Relaxed structures from a DFT study of Mg on Ga's site next to interstitial Be in GaN (P63mc)

They can include metastable forms and reference structures, such as a clean host or a free molecule. Learned potentials proposed many of the starting structures, and made any amorphous part.

A periodic cell (BeGa77MgN78, charge +1), relaxed in HSE06:
157
Lattice="11.1469 -2.7582 5.178 -1.5924 -8.2745 10.356 6.3697 -5.5163 -10.356" pbc="T T T"
N 7.946 -6.432 -8.407
Ga 6.351 -7.355 -7.777
N 6.347 -7.354 -5.835
N 9.542 -7.352 -5.82
N 12.755 -7.353 -5.837
N 4.781 -4.591 -5.812
Ga 11.154 -6.421 -5.254
Ga 6.361 -9.183 -5.187
Ga 4.765 -6.43 -5.181
Ga 7.928 -6.419 -5.182
Be 11.114 -8.26 -3.419
N 9.726 -9.157 -3.259
N 11.199 -6.608 -3.257
N 7.809 -6.352 -3.278
N 6.402 -9.176 -3.233
N 15.887 -9.181 -3.229
N 12.586 -9.108 -3.241
N 4.724 -6.429 -3.233
N 3.179 -3.672 -3.201
N 6.342 -3.646 -3.226
Ga 4.797 -10.105 -2.596
Ga 8 -10.08 -2.603
Ga 14.31 -10.104 -2.594
Ga 6.322 -7.325 -2.598
Ga 15.97 -7.346 -2.582
Ga 4.771 -4.594 -2.583
Ga 7.916 -4.579 -2.593
Ga 11.137 -10.311 -2.477
Ga 12.904 -7.25 -2.478
Mg 9.343 -7.236 -2.453
N 7.987 -10.098 -0.657
N 14.306 -10.104 -0.656
N 6.381 -12.862 -0.645
N 4.789 -10.106 -0.644
N 11.146 -10.14 -0.584
N 3.179 -7.355 -0.632
N 6.366 -7.348 -0.637
N 12.76 -7.345 -0.584
N 4.775 -4.596 -0.63
N 7.958 -4.598 -0.633
N 11.151 -4.626 -0.65
N 3.181 -1.836 -0.629
N 9.545 -7.349 -0.487
Ga 11.152 -11.987 0.041
Ga 14.33 -11.951 -0.002
Ga 4.789 -11.943 -0.011
Ga 7.97 -11.941 -0.009
Ga 3.197 -9.191 -0.003
Ga 6.38 -9.184 -0.01
Ga 9.553 -9.18 0.046
Ga 12.736 -9.195 0.031
Ga 4.773 -6.438 -0.001
Ga 7.948 -6.43 0.048
Ga 11.134 -6.443 0.048
Ga 14.358 -6.42 0.043
Ga 3.181 -3.678 0
Ga 6.369 -3.677 -0.003
Ga 9.556 -3.692 -0.007
Ga 1.592 -0.91 -0.002
N 4.796 -11.944 1.941
N 7.97 -11.948 1.944
N 14.342 -11.948 1.949
N 3.198 -9.183 1.95
N 6.379 -9.193 1.947
N 9.561 -3.679 1.95
N 9.548 -14.711 1.958
N 11.156 -11.964 1.977
N 9.554 -9.206 1.991
N 12.721 -9.194 1.969
N 1.581 -6.448 1.96
N 4.775 -6.439 1.951
N 7.948 -6.428 1.994
N 11.156 -6.427 1.993
N 3.176 -3.681 1.957
N 6.372 -3.676 1.953
Ga 6.38 -12.865 2.579
Ga 9.553 -12.869 2.584
Ga 12.756 -12.877 2.593
Ga 4.788 -10.107 2.585
Ga 7.96 -10.116 2.602
Ga 11.141 -10.121 2.611
Ga 14.311 -10.113 2.598
Ga 6.364 -7.359 2.597
Ga 9.552 -7.354 2.593
Ga 12.737 -7.355 2.61
Ga 3.185 -7.349 2.587
Ga 1.577 -4.603 2.574
Ga 4.777 -4.602 2.561
Ga 7.968 -4.591 2.586
Ga 11.153 -4.587 2.601
Ga 3.168 -1.837 2.575
Ga 6.378 -1.834 2.561
N 14.343 -15.625 4.534
N 6.368 -12.86 4.524
N 9.556 -12.867 4.544
N 12.749 -12.872 4.545
N 1.596 -10.113 4.544
N 4.777 -10.109 4.538
N 3.184 -7.354 4.541
N 6.368 -7.364 4.55
N 1.58 -4.601 4.537
N 4.783 -4.609 4.519
N 7.961 -10.121 4.553
N 11.146 -10.121 4.56
N 9.552 -7.358 4.552
N 12.737 -7.359 4.558
N 7.971 -4.597 4.551
N 11.147 -4.59 4.551
Ga 3.17 -3.697 5.099
Ga 6.384 -3.685 5.093
Ga 12.757 -14.707 5.162
Ga 7.954 -11.958 5.179
Ga 11.156 -11.957 5.18
Ga 4.782 -11.945 5.181
Ga 3.188 -9.192 5.178
Ga 6.37 -9.204 5.182
Ga 9.552 -9.197 5.182
Ga 12.737 -9.198 5.187
Ga 1.59 -6.442 5.172
Ga 4.779 -6.449 5.166
Ga 7.96 -6.445 5.172
Ga 11.143 -6.435 5.175
Ga 9.562 -3.667 5.174
N 12.808 -14.681 7.121
N 7.97 -11.999 7.132
N 11.136 -11.989 7.135
N 3.173 -9.198 7.13
N 6.381 -9.225 7.135
N 9.547 -9.198 7.136
N 4.789 -6.514 7.124
N 1.617 -6.404 7.127
N 7.939 -6.416 7.13
N 11.134 -6.435 7.128
Ga 9.552 -12.927 7.76
Ga 12.766 -12.843 7.773
Ga 1.584 -10.11 7.776
Ga 4.766 -10.105 7.774
Ga 7.972 -10.146 7.768
Ga 11.135 -10.128 7.767
Ga 3.169 -7.383 7.773
Ga 6.39 -7.403 7.775
Ga 9.546 -7.353 7.765
Ga 0.01 -7.338 7.76
N 4.776 -10.109 9.727
N 7.97 -10.127 9.718
N 11.146 -10.12 9.72
N 3.189 -7.357 9.723
N 6.374 -7.364 9.724
N 9.55 -7.352 9.717
Ga 11.144 -11.959 10.353
Ga 3.18 -9.197 10.359
Ga 6.379 -9.206 10.353
Ga 9.555 -9.195 10.351
N 11.149 -11.939 12.307
N 6.381 -9.194 12.304
N 9.565 -9.184 12.302
Ga 7.976 -10.112 12.935

A periodic cell (BeGa77MgN78, charge +1), relaxed in DD-r2SCAN (18.4% exact exchange):
157
Lattice="11.0986 -2.7462 5.1569 -1.5855 -8.2385 10.3138 6.342 -5.4924 -10.3138" pbc="T T T"
N 7.91 -6.403 -8.375
Ga 6.322 -7.323 -7.747
N 6.318 -7.322 -5.813
N 9.5 -7.32 -5.798
N 12.698 -7.321 -5.815
N 4.759 -4.571 -5.79
Ga 6.332 -9.143 -5.168
Ga 4.743 -6.403 -5.162
Ga 7.892 -6.391 -5.163
Ga 11.104 -6.391 -5.234
Be 11.066 -8.224 -3.405
N 7.772 -6.323 -3.267
N 6.373 -9.137 -3.222
N 9.68 -9.119 -3.248
N 12.533 -9.07 -3.229
N 15.817 -9.141 -3.217
N 11.15 -6.576 -3.246
N 4.702 -6.401 -3.222
N 3.164 -3.656 -3.189
N 6.313 -3.63 -3.215
Ga 4.775 -10.061 -2.588
Ga 14.246 -10.059 -2.586
Ga 7.965 -10.036 -2.594
Ga 6.293 -7.293 -2.589
Ga 15.901 -7.314 -2.573
Ga 4.749 -4.574 -2.574
Ga 7.88 -4.558 -2.584
Ga 11.087 -10.268 -2.469
Ga 12.849 -7.218 -2.469
Mg 9.3 -7.204 -2.446
N 7.951 -10.054 -0.656
N 14.243 -10.06 -0.655
N 6.353 -12.806 -0.644
N 4.768 -10.062 -0.644
N 11.097 -10.096 -0.584
N 3.164 -7.323 -0.631
N 6.337 -7.316 -0.637
N 12.704 -7.313 -0.584
N 4.754 -4.576 -0.629
N 7.922 -4.577 -0.632
N 11.102 -4.606 -0.649
N 3.166 -1.828 -0.628
N 9.502 -7.318 -0.487
Ga 4.768 -11.891 -0.013
Ga 7.934 -11.889 -0.011
Ga 11.103 -11.935 0.039
Ga 14.266 -11.899 -0.004
Ga 3.182 -9.151 -0.005
Ga 12.68 -9.155 0.03
Ga 6.352 -9.145 -0.011
Ga 9.51 -9.14 0.044
Ga 4.751 -6.41 -0.003
Ga 7.912 -6.402 0.046
Ga 11.085 -6.415 0.046
Ga 14.295 -6.392 0.042
Ga 3.167 -3.662 -0.001
Ga 6.34 -3.661 -0.004
Ga 9.514 -3.676 -0.009
Ga 1.585 -0.906 -0.004
N 9.506 -14.647 1.948
N 4.774 -11.892 1.931
N 7.935 -11.896 1.934
N 14.278 -11.896 1.939
N 6.35 -9.153 1.936
N 3.183 -9.143 1.94
N 4.754 -6.411 1.941
N 3.161 -3.665 1.947
N 6.343 -3.66 1.943
N 9.519 -3.662 1.94
N 11.106 -11.912 1.967
N 9.511 -9.166 1.981
N 12.664 -9.154 1.959
N 1.573 -6.42 1.95
N 7.912 -6.4 1.983
N 11.106 -6.399 1.983
Ga 4.756 -4.582 2.55
Ga 6.349 -1.826 2.549
Ga 6.351 -12.809 2.567
Ga 9.51 -12.813 2.572
Ga 12.7 -12.821 2.581
Ga 4.767 -10.063 2.573
Ga 7.924 -10.072 2.59
Ga 11.091 -10.077 2.599
Ga 14.247 -10.07 2.586
Ga 3.17 -7.317 2.575
Ga 6.335 -7.327 2.584
Ga 9.51 -7.323 2.581
Ga 12.681 -7.323 2.598
Ga 1.568 -4.583 2.562
Ga 7.933 -4.571 2.573
Ga 11.104 -4.567 2.588
Ga 3.154 -1.829 2.563
N 14.28 -15.558 4.513
N 6.34 -12.804 4.503
N 9.514 -12.809 4.523
N 12.693 -12.816 4.524
N 1.588 -10.069 4.524
N 4.755 -10.065 4.517
N 7.925 -10.077 4.532
N 11.097 -10.076 4.54
N 3.169 -7.322 4.521
N 6.34 -7.332 4.529
N 9.51 -7.326 4.531
N 12.681 -7.327 4.538
N 1.571 -4.582 4.516
N 4.761 -4.588 4.5
N 7.937 -4.577 4.53
N 11.098 -4.57 4.531
Ga 12.701 -14.643 5.14
Ga 1.581 -6.415 5.149
Ga 4.757 -6.421 5.143
Ga 7.925 -6.417 5.149
Ga 3.153 -3.682 5.077
Ga 6.358 -3.67 5.071
Ga 4.76 -11.893 5.158
Ga 7.918 -11.906 5.156
Ga 11.107 -11.904 5.158
Ga 3.173 -9.152 5.156
Ga 6.341 -9.164 5.159
Ga 9.51 -9.157 5.159
Ga 12.68 -9.158 5.164
Ga 11.094 -6.407 5.153
Ga 9.52 -3.651 5.152
N 12.752 -14.617 7.09
N 7.934 -11.946 7.101
N 11.087 -11.937 7.104
N 3.158 -9.158 7.099
N 6.352 -9.185 7.104
N 9.504 -9.158 7.105
N 4.767 -6.486 7.093
N 1.608 -6.376 7.096
N 7.903 -6.388 7.099
N 11.084 -6.407 7.097
Ga 9.51 -12.872 7.726
Ga 12.71 -12.787 7.739
Ga 1.576 -10.066 7.743
Ga 4.744 -10.061 7.741
Ga 7.937 -10.102 7.735
Ga 11.085 -10.084 7.734
Ga 3.154 -7.352 7.74
Ga 6.362 -7.371 7.742
Ga 0.009 -7.306 7.726
Ga 9.504 -7.321 7.731
N 4.754 -10.065 9.685
N 7.934 -10.083 9.677
N 11.096 -10.077 9.678
N 3.174 -7.325 9.681
N 6.345 -7.332 9.682
N 9.507 -7.321 9.675
Ga 11.095 -11.908 10.31
Ga 3.166 -9.157 10.316
Ga 6.35 -9.166 10.31
Ga 9.512 -9.155 10.307
N 11.1 -11.887 12.255
N 6.353 -9.154 12.252
N 9.522 -9.144 12.25
Ga 7.94 -10.068 12.881

A periodic cell (BeGa77MgN78, charge +1), relaxed in r2SCAN:
157
Lattice="11.1433 -2.7573 5.1844 -1.5919 -8.2718 10.3687 6.3676 -5.5145 -10.3687" pbc="T T T"
N 7.942 -6.429 -8.42
Ga 6.348 -7.353 -7.787
N 6.343 -7.352 -5.845
N 12.75 -7.351 -5.848
N 9.538 -7.349 -5.83
N 4.778 -4.589 -5.822
Ga 11.15 -6.417 -5.26
Ga 6.358 -9.18 -5.194
Ga 4.762 -6.428 -5.188
Ga 7.923 -6.416 -5.189
Be 11.113 -8.259 -3.424
N 9.72 -9.154 -3.265
N 11.193 -6.604 -3.263
N 7.803 -6.348 -3.286
N 6.399 -9.173 -3.24
N 15.882 -9.178 -3.235
N 12.585 -9.107 -3.247
N 4.721 -6.426 -3.24
N 3.177 -3.671 -3.208
N 6.338 -3.644 -3.233
Ga 4.794 -10.101 -2.6
Ga 7.998 -10.076 -2.607
Ga 14.303 -10.099 -2.599
Ga 6.318 -7.322 -2.603
Ga 15.965 -7.344 -2.586
Ga 4.768 -4.592 -2.587
Ga 7.912 -4.576 -2.597
Ga 11.131 -10.312 -2.48
Mg 9.337 -7.232 -2.458
Ga 12.902 -7.246 -2.481
N 7.983 -10.094 -0.66
N 14.301 -10.1 -0.659
N 11.147 -4.624 -0.653
N 6.378 -12.858 -0.648
N 4.787 -10.103 -0.648
N 11.141 -10.137 -0.587
N 3.177 -7.352 -0.636
N 6.362 -7.345 -0.642
N 12.755 -7.342 -0.587
N 4.773 -4.595 -0.634
N 7.954 -4.596 -0.637
N 3.179 -1.836 -0.633
N 9.541 -7.347 -0.492
Ga 11.147 -11.983 0.04
Ga 4.787 -11.939 -0.012
Ga 7.966 -11.937 -0.009
Ga 14.324 -11.947 -0.003
Ga 3.195 -9.188 -0.004
Ga 6.377 -9.181 -0.01
Ga 9.548 -9.176 0.046
Ga 12.731 -9.193 0.03
Ga 4.771 -6.436 -0.002
Ga 7.944 -6.428 0.047
Ga 11.128 -6.441 0.048
Ga 14.353 -6.418 0.043
Ga 3.179 -3.677 -0.001
Ga 6.366 -3.676 -0.004
Ga 9.552 -3.69 -0.008
Ga 1.591 -0.91 -0.003
N 4.794 -11.94 1.94
N 7.967 -11.944 1.943
N 14.336 -11.944 1.948
N 3.196 -9.18 1.949
N 6.376 -9.19 1.946
N 9.557 -3.677 1.949
N 9.544 -14.706 1.957
N 11.151 -11.96 1.977
N 9.55 -9.203 1.991
N 12.715 -9.191 1.968
N 1.579 -6.445 1.96
N 4.773 -6.437 1.95
N 7.944 -6.426 1.993
N 11.151 -6.425 1.992
N 3.174 -3.68 1.956
N 6.369 -3.675 1.952
Ga 6.377 -12.86 2.582
Ga 9.549 -12.865 2.587
Ga 12.751 -12.872 2.595
Ga 4.786 -10.103 2.587
Ga 7.956 -10.113 2.604
Ga 11.136 -10.118 2.614
Ga 14.304 -10.11 2.6
Ga 6.361 -7.357 2.599
Ga 9.548 -7.352 2.596
Ga 12.732 -7.353 2.613
Ga 3.183 -7.346 2.59
Ga 1.575 -4.602 2.576
Ga 4.775 -4.601 2.563
Ga 7.965 -4.589 2.588
Ga 11.148 -4.585 2.603
Ga 3.166 -1.836 2.578
Ga 6.375 -1.833 2.563
N 14.338 -15.62 4.536
N 6.365 -12.855 4.526
N 9.552 -12.861 4.546
N 12.744 -12.867 4.547
N 1.595 -10.109 4.547
N 4.774 -10.106 4.54
N 3.182 -7.351 4.544
N 1.578 -4.6 4.539
N 4.781 -4.607 4.522
N 7.957 -10.118 4.556
N 11.142 -10.117 4.563
N 6.366 -7.362 4.552
N 9.548 -7.355 4.554
N 12.732 -7.356 4.561
N 7.969 -4.596 4.552
N 11.143 -4.588 4.554
Ga 3.166 -3.696 5.106
Ga 6.383 -3.685 5.099
Ga 12.752 -14.702 5.167
Ga 7.95 -11.954 5.185
Ga 11.152 -11.952 5.186
Ga 4.779 -11.941 5.187
Ga 3.186 -9.189 5.184
Ga 6.367 -9.201 5.188
Ga 9.548 -9.194 5.188
Ga 12.732 -9.195 5.192
Ga 1.588 -6.44 5.178
Ga 4.776 -6.447 5.171
Ga 7.957 -6.443 5.178
Ga 11.139 -6.432 5.181
Ga 9.558 -3.665 5.18
N 12.805 -14.675 7.126
N 7.966 -11.995 7.138
N 11.131 -11.985 7.141
N 3.17 -9.195 7.136
N 6.378 -9.222 7.141
N 9.543 -9.194 7.142
N 4.786 -6.514 7.129
N 1.614 -6.401 7.133
N 7.936 -6.414 7.135
N 11.129 -6.433 7.134
Ga 9.548 -12.925 7.769
Ga 12.761 -12.837 7.781
Ga 1.582 -10.107 7.785
Ga 4.763 -10.101 7.783
Ga 7.969 -10.143 7.777
Ga 11.13 -10.125 7.776
Ga 3.166 -7.381 7.782
Ga 6.389 -7.401 7.784
Ga 9.542 -7.35 7.774
Ga 0.009 -7.335 7.769
N 4.773 -10.106 9.735
N 7.966 -10.123 9.727
N 11.141 -10.117 9.729
N 3.187 -7.355 9.732
N 6.371 -7.362 9.733
N 9.546 -7.35 9.726
Ga 11.14 -11.955 10.365
Ga 3.178 -9.194 10.371
Ga 6.376 -9.204 10.366
Ga 9.551 -9.192 10.363
N 11.144 -11.935 12.319
N 6.378 -9.191 12.316
N 9.56 -9.181 12.315
Ga 7.972 -10.109 12.95
